Formula, Symmetry, Case, Method, Remark, Result
monoclinic Sc5LaO9, Cm, -1.6% uniaxial strain along [010], r2SCAN, -, ΔE vs. the undeformed cell 2.201 meV/atom; longitudinal stress in uniaxial tension (+) or compression (−) -3.722 GPa
trigonal Ti6N, P-31m, +1% biaxial strain in the (0001) plane, PET-OMat-S (machine-learned potential), -, ΔE vs. the undeformed cell 2.296 meV/atom; average in-plane stress (tensile positive) 2.338 GPa
GeBi2SeTe3, R3m, +3.6% biaxial strain in the (11-20) plane, r²SCAN+rVV10, -, ΔE vs. the undeformed cell 14.28 meV/atom; average in-plane stress (tensile positive) 1.840 GPa
tetragonal Ga2BAs3, I-4m2, "+3% biaxial strain in the (001) plane, other dimensions held", PBEsol+D3(BJ), -, ΔE vs. the undeformed cell 20.16 meV/atom; average in-plane stress (tensile positive) 5.313 GPa
trigonal Al5InAs3Sb3, P3m1, -0.5% biaxial strain in the (11-20) plane, LDA, -, ΔE vs. the undeformed cell 0.519 meV/atom; average in-plane stress (tensile positive) -0.640 GPa
4H-germanium, -, +3.6% biaxial strain in the (11-20) plane, GFN1-xTB (tight binding), -, ΔE vs. the undeformed cell 24.12 meV/atom; average in-plane stress (tensile positive) 4.199 GPa
rhombohedral MoSTe, R3m, +1% biaxial strain in the (0001) plane, r²SCAN+D3(BJ), -, ΔE vs. the undeformed cell 2.539 meV/atom; average in-plane stress (tensile positive) 2.033 GPa
monoclinic Be2RbF5, C2, +6.75% shear strain between [001] and [010], MS0, -, ΔE vs. the undeformed cell 3.181 meV/atom; tangential stress 1.046 GPa
orthorhombic GaRu3NbTi, Amm2, -3% uniaxial strain along [001], PET-OMat-S (machine-learned potential), -, ΔE vs. the undeformed cell 10.11 meV/atom; longitudinal stress in uniaxial tension (+) or compression (−) -7.144 GPa
perovskite lanthanum indate, -, -1.5% uniaxial strain along [100], PET-MAD-S 1.6 (machine-learned potential), -, ΔE vs. the undeformed cell 1.516 meV/atom; longitudinal stress in uniaxial tension (+) or compression (−) -2.268 GPa
orthorhombic Pb2Sb2O4BrCl, Amm2, -0.8% uniaxial strain along [001], BEEF-vdW, -, ΔE vs. the undeformed cell 0.224 meV/atom; longitudinal stress in uniaxial tension (+) or compression (−) -0.300 GPa
tetragonal MnCuAs, P4/nmm, -1% biaxial strain in the (001) plane, CHGNet 0.3.0 (machine-learned potential), not the ground state, ΔE vs. the undeformed cell 0.967 meV/atom; average in-plane stress (tensile positive) -0.995 GPa